Computed values

SrAu2In (space group R-3m) was studied in PBEsol, where its intrinsic resistivity at 300 K equals 17 μΩ·cm. W2Nb4C5Si (space group P3m1) was studied in r²SCAN, where its intrinsic resistivity at 300 K equals 79 μΩ·cm.